DFT results

crystal	system	functional	remark	change in defect formation energy at -2% biaxial strain in the (001) plane for charge state +2, with the Fermi level at the VBM [meV]
hexagonal La₂O₃	substitutional yttrium impurity at the lanthanum site paired with a native oxygen interstitial, lowest-energy configuration for each charge state	HSE06	it may have changed its form; not checked against measurements	308